Compound & Space group & System & Method & Remark & RPBE activation energy for O$_2$ dissociation from the gas phase [eV] & RPBE transition-state energy for O$_2$ dissociation [eV] & RPBE dissociative adsorption energy of O$_2$ (adjacent fragments) [eV] \\
\hline
Pd$_2$Cu$_{10}$AgAu$_{11}$ & P4/mmm & (001) face & RPBE & on the AgAu3 side of (001), next to Ag and Au & 1.49 & 1.49 & 1.35 \\